Computed values

- O DB with two Al back bonds near the amorphous Al2O3/monolayer MoS2 interface, 1.2 Å into the amorphous Al2O3 from interface 1, Fermi level at the VBM of monolayer MoS2, against H2 molecules: r2SCAN+rVV10 (remark: one site in one model; includes a wider rearrangement of the stack; not checked against measurements) formation energy from the H-passivated site (charge 0) 2.94 eV